GaAl (space group R-3m, no. 166), (10-10) surface plane, 10.1 Å film / optB86b-vdW (remark: doubtful) / density of states within about 0.2 eV of the Fermi level: 0.349 states/eV per atom